Computed values

* the reaction MoCp2* + H* → Mo(Cp)* + CpH* on Mo(110): rev-vdW-DF2 (remark: this method puts whole depositions too far uphill) reaction energy with each species adsorbed separately 0.58 eV
* CHCHCHCHCCHO* on Ir(211): rev-vdW-DF2 (remark: this method missed its lab check) E_f [CH₄(g)/H₂O(g)/H₂(g) reference] 4.71 eV
* Kr + Nb system (two neutral atoms in free space), pair energy minus the sum of the isolated-atom energies, lowest state found: scalar-relativistic r2SCAN (remark: not checked against measurements) two-body interaction energy at 0.7 Å separation 722.2 eV, two-body interaction energy at 0.8 Å separation 455.3 eV, two-body interaction energy at 0.9 Å separation 296.5 eV, two-body interaction energy at 1 Å separation 196.0 eV, two-body interaction energy at 1.1 Å separation 131.0 eV, two-body interaction energy at 1.2 Å separation 88.53 eV
* CuAu-ordered GaAlAs2 (space group P-4m2), Mo on Al's site, an ordered alloy, with the pure elements as reservoirs: HSE06 hybrid DFT (remark: a hybrid suits this metal reservoir poorly; not checked against measurements) defect formation energy E^f for a mid-gap Fermi level 3.11 eV, lowest-formation-energy charge state at midgap 1 e, defect formation energy of the +1 charge state for E_F at the valence band edge 2.19 eV, defect formation energy of the 0 charge state for E_F at the valence band edge 3.15 eV, defect formation energy of the -1 charge state for E_F at the valence band edge 4.73 eV
* Rb + Ta system (two neutral atoms in free space), pair energy minus the sum of the isolated-atom energies, lowest state found: scalar-relativistic ωB97M-V (remark: not checked against measurements; lacks spin-orbit coupling, which matters here) two-body interaction energy at 1.1 Å separation 146.7 eV, two-body interaction energy at 1.2 Å separation 97.31 eV, two-body interaction energy at 1.3 Å separation 65.35 eV, two-body interaction energy at 1.4 Å separation 43.99 eV, two-body interaction energy at 1.5 Å separation 29.78 eV, two-body interaction energy at 1.6 Å separation 20.20 eV
* monoclinic ZrO2 (space group P21/c), Cu on Zr's site, in its lowest form at each charge: DD-r2SCAN (remark: the supercell may bias an open shell's anisotropy; not checked against measurements) dE_f/dε_∥ ((001) biaxial strain, tension positive, charge state -2, E_F = E_VBM) -108 meV/%, slope of defect formation energy vs. tensile strain, uniaxial stress along [100], charge -2, Fermi level at the valence band edge -63 meV/%
* fcc Rh(111) roughened by a half-monolayer strip of its own atoms between two straight steps, step-step distance approx. 14.0 Å, in-plane cell area 75 Å²: PBEsol + Boltzmann transport (remark: the same calculation in r2SCAN missed its lab check) diffusivity of surface scattering, 1 - p (0 if perfectly specular) 0.808, thickness-normalized surface resistivity contribution, Δρ·t per surface, thick film, current-direction average 4.22 μΩ cm nm, thick-film resistivity increase times thickness per surface for current along [101̄], parallel to the steps 3.69 μΩ cm nm, single-surface contribution to Δρ·d in a thick film with [12̄1] current transverse to the steps 4.76 μΩ cm nm
* the gas-phase dissociation Si(OMe)2(OEt)⁺ → Si(OMe)(OEt)⁺ + OCH3: ωB97M-V//ωB97X-D3(BJ) (remark: not checked against measurements) dissociation energy at 0 K 5.23 eV